DFT results

Task: estimate the ωB97M-V//ωB97X-D3(BJ) result for gaseous SbHF (name: fluorohydridoantimony).
Answer: Sb 5p share of the orbital emptied by vertical ionization 92 %, F 2p share of the orbital emptied by vertical ionization 6 % and root-mean-square radius of the orbital emptied by vertical ionization 1.6 Å

Q: What does ωB97M-V//ωB97X-D3(BJ) give for gaseous Sb(SiH3) (name: (silyl)antimony)?
A: The Sb 5p share of the orbital emptied by vertical ionization is 94 %, the H 1s share of the orbital emptied by vertical ionization is 4 % and the root-mean-square radius of the orbital emptied by vertical ionization is 1.7 Å.

Task: estimate the ωB97M-V//ωB97X-D3(BJ) result for gaseous Sb(OEt) (name: ethoxoantimony).
Answer: Sb 5p share of the orbital emptied by vertical ionization 83 %, O 2p share of the orbital emptied by vertical ionization 14 % and root-mean-square radius of the orbital emptied by vertical ionization 1.8 Å

Q: What does ωB97M-V//ωB97X-D3(BJ) give for gaseous Sb(OMe) (name: methoxoantimony)?
A: The Sb 5p share of the orbital emptied by vertical ionization is 84 %, the O 2p share of the orbital emptied by vertical ionization is 13 % and the root-mean-square radius of the orbital emptied by vertical ionization is 1.8 Å.

Q: What does ωB97M-V//ωB97X-D3(BJ) give for gaseous SbCl2 (name: antimony dichloride)?
A: The Sb 5p share of the orbital emptied by vertical ionization is 78 %, the Cl 3p share of the orbital emptied by vertical ionization is 19 % and the root-mean-square radius of the orbital emptied by vertical ionization is 1.8 Å.